When an O atom (bonded to 2 Si and Co of the surface) of reacted RuO4 (split into O3Ru (on Co and Si) and O (on Co and Si)) on bare CoSi2(111), ending in a Si-Co-Si trilayer (coverage 0.91 per nm²) is calculated with r2SCAN+rVV10 (remark: other products may be lower), the shortest bond length O-Si (to the surface) is 1.68 Å, the longest bond length O-Si (to the surface) is 1.72 Å, the bond length O-Co (to the surface) is 2.15 Å and the height above the adsorbate-free surface's top heavy atom is 1.1 Å.

We ran PBE0-D3(BJ) on r2SCAN+rVV10 geometries on the reaction Si-CH3 + HBr → Si-Br + CH4 of one molecule with one Si-CH3 bond in organosilicate glass (SiCOH) with one methyl group to each Si (modelled as Si22C22O33H66) (at one 1.84 Å bond picked as typical, with the attacked Si bonded to O at 1.63, O at 1.63, O at 1.63 and C at 1.84 Å, and the leaving C to 3 H and 1 Si at angles of 111°, 111° and 111° to the bond) (remark: not checked against measurements; the glass is a bond-switching model) and found that its energy of the molecule beside the bond before it reacts (relative to the free gas and the empty glass) is -0.14 eV.

We ran RPBE//rev-vdW-DF2 on Ta(CH3)3Cl2 adsorbed on the Al-terminated Al3Ta(110) surface pre-covered by 17.2 H nm⁻² (surface cell area 1.4 nm²) (remark: the same calculation in rev-vdW-DF2 missed its lab check on clean surfaces; the surface itself rearranges; the layer rearranges into a higher form than its reference, and a lower one may exist; the search may have missed a lower arrangement of the layer; may include a further rebuilding of the surface) and found that its adsorption energy (negative if bound) is 0.49 eV and its change in adsorption energy from the clean surface (positive if weaker) is 0.30 eV.

We ran r2SCAN on r2SCAN+rVV10 geometries on the reaction Si-O + H2 → Si-H + H-O of one molecule with one Si-O bond in BSG (Si30B8O72, B:Si = 4:15) (lowest value found among bonds of this type) (remark: barely checked against measurements; the glass is a bond-switching model; probably about 0.2 eV too low, to judge by coupled cluster on molecules) and found that its transition-state energy (relative to the free gas and the empty glass) is 2.20 eV.

We ran r2SCAN+rVV10 on ZrO2 (polar orthorhombic Pca2₁) doped with Sr on 6.25% of the cation sublattice and charge-balanced by vacancies on 3.12% of O sites ((111) film, in-plane biaxial strain -2%, a single quasi-random Zr30Sr2O62 configuration, best (lowest) unconstrained path found for reversing P in 32 f.u.) and found that its volume per cation site (at the transition state) is 33.99 Å³ and its computed band gap (at the transition state) is 3.9 eV.

We ran ωB97M-V/SMD//B3LYP-D4 with 12 explicit outer waters on [Pt(OH)4(H2O)2](aq) + CH3N5(aq) = [Pt(CH3N5)(OH)4(H2O)](aq) + H2O (ligand, in any protonation state: 5-aminotetrazolate) (remark: not checked against measurements, and ωB97M-V/SMD's mean absolute error on binding constants is 2.5 log units) and found that its log10 of the equilibrium constant at 25 °C is 7.0 and its standard Gibbs energy of reaction at 25 °C is -39.9 kJ/mol.

When the reaction SiCl4* → SiCl3* + Cl* on Si-terminated PtSi(011) (axes b < a < c) precovered with 10.1 Pt per nm² (1.58 nm² cell) is calculated with r2SCAN+rVV10//rev-vdW-DF2 (remark: not checked against measurements; the surface itself rearranges; an adsorbed state may be short-lived), the reaction energy (each species adsorbed separately) is -2.15 eV.

We ran r2SCAN+rVV10//rev-vdW-DF2 on the 1:2 reaction of gaseous RhCl(CO)2 and Al(CH3)3 yielding one formula unit of solid RhAl plus Al(CH3)2Cl(g), 2 CO(g) and 4 CH3(g) (remark: this method missed its lab check, putting depositions too far uphill) and found that its electronic reaction energy is 3.44 eV, its reaction free energy with each gas at 1 bar (200 °C) is 0.60 eV, its reaction free energy with each gas at 1 bar (300 °C) is 0.10 eV and its reaction free energy with each gas at 1 bar (400 °C) is -0.40 eV.

We ran optB86b-vdW on r2SCAN geometries on vanadium diffusion via vacancies in dititanium nitride (No. 136) (on the Ti sublattice, in a pair with one Ti vacancy) (remark: not checked against measurements) and found that its solute-vacancy binding energy (positive if they attract) is 0.13 eV.

When a Br atom (bonded to Al of the surface; accepting an H bond from F) of reacted HBr (split into Br (on Al) and H (on F)) on F/AlN(0001) at θ = 0.75 F per surface Al (at a coverage of 1.00/nm²) is calculated with HSE06 ΔSCF on r2SCAN+rVV10 geometries (remark: its lab check passed, but had no case like this; the slab has an unscreened polarization field; the slab's own field lowers the top's lines by roughly 0.55 eV against the substrate's; other products may be lower), the core-level Br 3d5/2 binding energy (from the vacuum level of the adsorbate-free surface, calibrated to one measured line) is 75.88 eV.

We ran DD-RSH-CAM on C on O's site in MgAl2O4 spinel (Fd-3m) (remark: an unsure finite-size correction; the host's gap may be too wide) and found that its transition level above valence band (+6/+4) is 2.86 eV and its transition level below conduction band (+6/+4) is 6.38 eV.

We ran HSE06 on r2SCAN geometries on an H atom (of a hydroxyl; nearest O at 0.978 and 1.75 Å; its O has Zn at 1.99 Å (which has 4 O), In at 2.22 Å (4 O), Zn at 2.42 Å (5 O)) at interstitial H (charge -1; as a hydroxyl; nearest metals Zn at 2.5 Å, In at 2.5 Å, Zn at 2.6 Å, In at 2.7 Å and Zn at 2.7 Å) in amorphous ternary oxide containing indium and zinc in a mole ratio of 1 to 3 (remark: such values missed their lab check, which had only other elements; a learned potential made the glass; it may ionize in a larger cell; metals trap two of the electrons, and in HSE06 such forms are almost never as stable as charge +1) and found that its quadrupole coupling C_Q of ²H is 0.249 MHz and its field-gradient asymmetry η is 0.03.

When the protolytic elimination of CH4 from SiCl3CH3 + HCl to form SiCl4 in the gas phase is calculated with ωB97M-V//ωB97X-D3(BJ) (remark: this method missed its lab check on activation energies), the activation enthalpy at 298 K (from separated reactants, singlet path) is 212.6 kJ/mol.

When Ga_{Si} in 4H-carborundum (at the h site of Si, total magnetic moment 1 μ_B for q = 0 and 0 μ_B for q = -1) is calculated with HSE06 (remark: from an extrapolated curve; such values missed their lab check), the relaxation energy (charge 0, from the geometry of charge -1) is 0.18 eV and the Huang Rhys factor (charge 0, from the geometry of charge -1) is 2.9.

When the reaction Ir(C2H4)2(Cp)* + H* → Ir(C2H4)2* + CpH* on Ir(211) precovered with 5.5 H per nm² (surface cell area 1.82 nm²) is calculated with rev-vdW-DF2 (remark: this method missed its lab check on clean surfaces' barriers; the clean surface was searched harder than the layer; an earlier saddle may be higher; the clean surface's cell may differ in width; the clean surface's value is doubtful), the energy of the transition state less that on the clean surface, both relative to the gas is 0.93 eV.

We ran r2SCAN on r2SCAN+rVV10 geometries on a C atom (in C4H10AlO; bonded to 3 H and C; one of 2 alike) of the adsorbed product of the step O-H* + AlMe2(OiPr) → O-AlMe(OiPr)* + CH4 on a-SiO2 with OH coverage of 4.1 nm⁻² (at a coverage of 0.69/nm²) (remark: one small patch, and a learned potential made the glass; the surface is metastable, as it has a lower form; the product may have lower forms) and found that its Bader charge of C (ground state) is -0.03 e, its Bader charge of C (with the core hole, counting its charge) is -1.09 e, its adsorbate's gain of Bader electrons with the core hole (which overstates the charge transfer) is 0.06 and its range of the initial-state C 1s shifts over the like atoms (highest less lowest) is 0.25 eV.